Simulation summary

crystal, symmetry, theory, remark, energy of formation [eV/atom]
AlAu4Mg3, P4/mmm, DFT-HSE06, doubtful: it includes the strain energy of another functional's geometry, -0.53
Sn4PbS5, C2/m, DFT-PBEsol, -, -0.49
KInRuH6, P312, MACE-MPA-0 (machine-learned potential), -, -0.18
Al2GaP2Sb, Imm2, LAK, -, -0.48
Li3PS3, R3m, SevenNet-l3i5 (machine-learned potential), -, -0.90
GaAl3Sb3As, Pm, DFT (LDA), -, -0.19
ordered Ta0.5Nb0.5BiO5, Amm2, WC, -, -1.59
Cu2AgRu3, P4/mmm, r2SCAN+SOC, -, 0.49
ZnSrF5, C2/c, DFT-r2SCAN, -, -2.85
TaNb2VN4, P3m1, N12, doubtful: it includes the strain energy of another functional's geometry, -1.06
Nb2TaHfN4, P4mm, PET-OMat-S (machine-learned potential), -, -1.17
ScSbO4, P2_1/c, DFT-HSE06, doubtful: it includes the strain energy of another functional's geometry, -2.42
silver aluminum selenide, Pmn2_1, DFT-r2SCAN, -, -0.63
RhAlBr6, C2, N12, doubtful: it includes the strain energy of another functional's geometry, -0.74
InAl4As4Sb, I-4m2, LAK, -, -0.46
In2CdCo6Sc3, C2/m, PET-OMat-S (machine-learned potential), -, -0.14
AgTlSSe, I212121, MACE-MPA-0 (machine-learned potential), -, -0.18
ordered SnS0.2Te0.8, R-3m, DFT (LDA), doubtful: it includes the strain energy of another functional's geometry, -0.26
AgZnSrBa, F-43m, DFT-r2SCAN, -, -0.18
Al2InBP4, Amm2, PET-MAD-S 1.6 (machine-learned potential), -, -0.32
InZn2AgS4, I-42m, PET-MAD-S 1.6 (machine-learned potential), -, -0.79
K2WOCl5, I4mm, DFT-HSE06, -, -1.60
CuSi2P3, Imm2, PET-OMat-S+D3(BJ) (machine-learned potential), -, -0.21
MnCd2Se3, P6_3mc, DFT-HSE06, not the ground state, -0.86
ordered Ba0.75Sr0.25PtNi, Pmm2, MACE-MPA-0 (machine-learned potential), -, -0.38
Ti3MoRh2, P4/mmm, PET-OMat-S (machine-learned potential), -, -0.60
Mg3BeSeTe3, P3m1, DFT-HSE06, -, -0.93
ordered Cs0.5Li0.5GaS2, I-4, DFT (LDA), doubtful: it includes the strain energy of another functional's geometry, -0.98
Mo3S3Se2Te, P3m1, r2SCAN+D3(BJ), -, -0.79
Al4Ga2Sb3As3, Pmm2, DFT (LDA), -, -0.23
ScRbSbH, P3m1, SevenNet-0+D3(BJ) (machine-learned potential), -, -0.46
SnBa2OS3, Immm, DFT-PBEsol, -, -1.68